Computed values

formula; space group; system; functional; remark; result
amorphous GaZnO_x (Ga/Zn = 1/1); -; "O atom (bonded to 2 Ga and 1 Zn; 3.21 Å from the defect) at an O vacancy holding one H (charge +1; as H on metal; the missing O was bonded to 1 Ga and 2 Zn; nearest metals Zn at 1.6 Å, Zn at 1.9 Å, Ga at 2.8 Å, Ga at 3.2 Å and Ga at 3.4 Å)"; r²SCAN; "such values missed their lab check; a learned potential made the glass; includes a lasting rearrangement of the glass"; "quadrupole coupling C_Q of ¹⁷O 4.94 MHz; field-gradient asymmetry η 0.36"
interstitial H near the interface of HfO2/SiO2 on Si(110); -; 1.8 Å into the amorphous SiO2 from interface 1, the upper (110) face of Si against SiO2, bonded to 1 O at charge +1, bonded to 1 Hf + 1 Si at charge -1; r²SCAN; "one site in one model; one charge is only metastable; the H stays a proton, with its electrons on the stack's own atoms; its depth differs with its charge; the same calculation in HSE06 missed its lab check"; transition level above valence band of Si (0/-1) -0.19 eV
H loss from adsorbed HCOOH to give COOH* and H* on Rh(111) after preadsorption of 1.9 C5H5 per nm²; -; lateral cell area: 1.57 nm²; harmonic transition-state theory on RPBE//rev-vdW-DF2; an adsorbed state may be short-lived; "log10 of the forward rate constant in s⁻¹ (200 °C) 7.0; log10 of the forward rate constant in s⁻¹ (300 °C) 8.0; log10 of the forward rate constant in s⁻¹ (400 °C) 8.7"
hydroxylated hexagonal La2O3(0001) surface with 10.0 OH/nm²; -; reaction OH* + N2H4 → NHNH2* + H2O (surface group's replacement), lateral cell area of 1.20 nm²; transition-state theory on rev-vdW-DF2//r2SCAN+rVV10; "not checked against measurements; the barrier may be largely the molecule's release from another site; the products lie above the transition state; the saddle may be that of another motion"; "log10 of the rate constant of crossing the barrier in s⁻¹ (from the adsorbed state, 300 °C) 3.4; log10 of the rate constant of crossing the barrier in s⁻¹ (from the adsorbed state, 400 °C) 4.7"
monoclinic hafnium(IV) oxide; P21/c, no. 14; pair made of a substitutional nitrogen impurity at the oxygen site and a lithium interstitial defect, charge -1, spin 1/2, on the O site with 4 Hf at a mean 2.20 Å, about C1 symmetry, nucleus: Hf with 6 O at 2.07 to 2.30 Å, 1 N at 2.16 Å and 1 Li at 2.68 Å, 3.34 Å from the atom with the most spin; r2SCAN on HSE06 geometries; this charge is never the stable one; net spin on the atom (in its Voronoi cell) 0.112 electrons
cluster of 2 iron atoms on a silanized, (101)-oriented α-cristobalite SiO2 substrate with 2.4 trimethylsilyloxy and 2.4 OH groups per square nanometre; -; lowest-energy structure found, unreacted with the surface; r2SCAN+rVV10; "this method missed its lab check; may include a change of the surface itself; an atom lies within the surface; rests on an intact structure that is metastable against reacting with the surface; the flat form isn't level"; "binding energy per atom against isolated adatoms (positive if bound) 0.68 eV; energy to detach one atom as an isolated adatom 1.36 eV; energy per atom relative to the bulk metal 3.46 eV; binding energy per atom against free atoms (positive if bound) 1.42 eV"
Si3N4(0001) (β phase, NH2: 6.0 nm⁻², NH: 6.0 nm⁻²); -; "N atom (in C6H18N3Zr; bonded to 2 C and Zr; one of 2 alike) of the adsorbed product of the step N-Zr(NEtMe)3* + NH3 → N-Zr(NH2)(NEtMe)2* + HNEtMe (earlier: Zr(NEtMe)4 binds at N-H and loses NEtMe as HNEtMe), adsorption density 0.67 nm⁻²"; PBEsol ΔSCF on r2SCAN+rVV10 geometries; "not checked against measurements; the product may have lower forms"; core-level N 1s binding-energy shift (relative to N bonded to 2 C and Zr in gaseous Zr(NEtMe)4) -1.56 eV
zinc-blende GaAs; F-43m; Ir on Ga's site, charge +1, spin 1/2, about C3v symmetry, nucleus: As with 1 Ir at 2.40 Å and 3 Ga at 2.48 Å, 2.4 Å from the atom with the most spin; PBEsol on HSE06 geometries; "sensitive to the k-mesh; rough, as it's sensitive to the k-mesh; the isotropic part lacks core polarization; in a test radical the isotropic part was over 25% off the all-electron value"; "isotropic ⁷⁵As hyperfine coupling a 148 MHz; axial ⁷⁵As hyperfine coupling b (A∥ = a + 2b) 40.7 MHz"
In-Ga-Zn oxide (amorphous, 5:1:6 metal atomic ratio); -; "In atom (with a share of the trapped electrons; neighbours O at 2.14, 2.21 and 2.25 Å; nearest metal Zn at 2.72 Å; 1.44 Å from the defect) at an O vacancy with one H 2.1 Å away (charge -1; as H on metal; the missing O was bonded to 2 In and 2 Zn; the metals nearest to the vacant site are In at 1.4 Å, Zn at 2.2 Å, Zn at 2.6 Å, Zn at 2.7 Å and In at 2.7 Å)"; HSE06 on r2SCAN geometries; "such values missed their lab check, which had only other elements; a learned potential made the glass; the structure isn't a minimum in HSE06; it may ionize in a larger cell; metals trap two of the electrons, and in HSE06 such forms are almost never as stable as charge +1; the sign means little, as η is near 1"; "quadrupole coupling C_Q of ¹¹⁵In 196 MHz; field-gradient asymmetry η 0.87"
zinc-blende ZnS; F-43m, no. 216; substitutional nickel impurity at the zinc site; HSE06; this method missed its lab check on levels; emission width at 300 K (hole capture at charge -1) 0.29 eV
initially clean MgO(100) after S-for-O substitution at 2.8 nm⁻²; -; A = 1.41 nm² per surface cell; rev-vdW-DF2//r2SCAN+rVV10; -; shift of the vacuum level from the unmodified surface (against the potential deep in the slab) 1.70 eV
short-circuited Cu/PbTiO3/Cu heterostructure (tetragonal P4mm film, all layers (001)-oriented); -; 16 cation planes thick, ending in TiO2 below and PbO above, fcc Cu strained to fit the film, abrupt single-domain model, polarized toward the top interface; r2SCAN+rVV10; "not checked against measurements; the electrode is strained by up to 8.7%; a band edge is near the Fermi level in r2SCAN+rVV10, so carriers may spill into the film"; "out-of-plane zero-field polarization of the structure in the film's middle 82.9 μC/cm²; electric displacement field in the film's middle 81.4 μC/cm²"
clean wurtzite ZnO(10-10); -; "O atom (in C2H3O2; bonded to C, and to Zn of the surface; one of 2 alike) of reacted acetic acid (split into C2H3O2 (on Zn) and H (on O)), adsorption density 0.75 nm⁻²"; r2SCAN ΔSCF on r2SCAN+rVV10 geometries; "not checked against measurements; other products may be lower"; "core-level O 1s binding-energy shift (relative to O bonded to C in gaseous AcOH) -1.19 eV; initial-state part of the O 1s shift (relative to O bonded to C in gaseous AcOH) 0.61 eV; final-state (screening) part of the O 1s shift (relative to O bonded to C in gaseous AcOH) -1.80 eV"
the reaction H2O* → OH* + H* on Mo(110) precovered with 2.9 (CH3)3CN per nm²; -; 1.75 nm² cell; rev-vdW-DF2; this method missed its lab check on clean surfaces' barriers; "activation barrier from the adsorbed reactant 0.31 eV; reverse activation barrier from the separately adsorbed products 1.90 eV"
amorphous SiOCN with 11 at.% H (Si40O40N18C10H14 model); -; one triplet O2 molecule, at one cell's bottleneck, in a ring of 12 Si, 5 C, 4 N and 3 O atoms, centred 1.34 Å from the nearest atom of the undisturbed glass, closest contact O to H 2.14 Å; r2SCAN on r2SCAN+rVV10 geometries; "not checked against measurements; the glass is a bond-switching model; the search can miss sites where the gas takes an electron or reacts; the barrier is only a lower bound for its path"; "barrier to permeation (highest point of the easiest path through the glass, relative to the free gas) 0.72 eV; barrier to diffusion (highest point of the easiest path through the glass, relative to the lowest site) 0.84 eV"
amorphous Ga-Zn oxide (Ga:Zn = 1:2); -; "O atom (bonded to 2 Ga and 1 Zn; 2.50 Å from the defect) at an O vacancy (charge +2; the missing O was bonded to 2 Ga and 1 Zn; nearest metals Zn at 2.8 Å, Ga at 2.9 Å, Ga at 3.0 Å, Zn at 3.0 Å and Ga at 3.3 Å)"; r²SCAN; "such values missed their lab check; a learned potential made the glass; includes a lasting rearrangement of the glass"; "quadrupole coupling C_Q of ¹⁷O 3.98 MHz; field-gradient asymmetry η 0.54"
wurtzite gallium mononitride; -; pair made of a substitutional cadmium impurity at the gallium site and a beryllium interstitial defect, defect charge of +1; r²SCAN; -; "Bader charge of N (mean over 2 atoms 3.4 Å from the defect's centre) -1.58 e; Bader charge of Ga (mean over 3 atoms 3.9 Å from the defect's centre) 1.58 e; Bader charge of N (one atom 4.6 Å from the defect's centre) -1.61 e; Bader charge of Ga (one atom 4.8 Å from the defect's centre) 1.62 e"
bare (110)-oriented tantalum surface; -; "O atom (bonded to C, and to 3 Ta of the surface; one of 4 alike) of intact adsorbed Mo(CO)6, adsorption density 0.81 nm⁻²"; PBEsol ΔSCF on r2SCAN+rVV10 geometries; its lab check passed, but had no case like this; core-level O 1s binding energy (from the Fermi level, calibrated to one measured line) 532.40 eV
alpha-aluminum(III) oxide; R-3c, no. 167; substitutional lead impurity at the aluminum site, N↑ − N↓ equivalent to 1 μB at q = 0 and 0 μB at q = -1; HISS; this method missed its lab check; "transition level above valence band (0/-1) 4.93 eV; transition level below conduction band (0/-1) 4.52 eV"
β-ZrF4(100); -; reaction Zr(CF3COO)2* + 2 F* → Zr vacancy + ZrF2(CF3COO)2(g) at a top Zr atom (originally bonded to 6 F), 1.54 nm² cell; HSE06-D3(BJ)//r2SCAN+rVV10; not checked against measurements; desorption energy of the etch product 3.88 eV
amorphous GaZnO_x (Ga/Zn = 1/5); -; "O atom (of a hydroxyl; neighbours Ga at 1.90 Å (which has 4 O), Zn at 2.19 Å (4 O), Zn at 2.41 Å (4 O); H at 0.991 Å; 0.99 Å from the defect) at interstitial H (charge +1; as a hydroxyl; nearest metals Zn at 2.4 Å, Ga at 2.5 Å, Zn at 2.6 Å, Zn at 2.6 Å and Zn at 2.8 Å)"; r²SCAN; "such values missed their lab check; a learned potential made the glass; includes a lasting rearrangement of the glass"; "quadrupole coupling C_Q of ¹⁷O -4.78 MHz; field-gradient asymmetry η 0.45"
P_Se-substituted γ-InSe (R3m) at an P fraction of 3.12% on the Se site, 5.3×10²⁰ cm⁻³; -; bulk layered crystal, periodic neutral dopants, site beside 3 In (lower half of its layer, along z), undoped r2SCAN+rVV10 lattice, site symmetry 3m, no SOC; LAK on r2SCAN+rVV10 geometries; "not checked against measurements; another form is close in energy, and other methods may prefer it"; Fermi level below the valence band edge (undoped host with as many holes in jellium) 0.309 eV
cubic cadmium(II) telluride; -; substitutional germanium impurity at the cadmium site, N↑ − N↓ equivalent to 1 μB at q = +1 and 0 μB at q = 0; DD-r2SCAN; such values missed their lab check; "emission width at 0 K (electron capture at charge +1) 0.15 eV; emission width at 0 K (hole capture at charge 0) 0.14 eV"
ZnTe; F-43m; Pt on Zn's site; r2SCAN+rVV10 with HSE06 band edges; such peaks were too low in GaN; emission peak if radiative (electron capture at charge 0) 1.08 eV